First-principles data

Q: What does DFT (PBEsol) give for Br1 F1 Na2 [P4/mmm] (remark: doubtful: the cell and its end members may not have kept one structure)?
A: The ΔH_mix relative to NaF (Fm3̄m) and NaBr (Fm3̄m) is 205.3 meV per atom.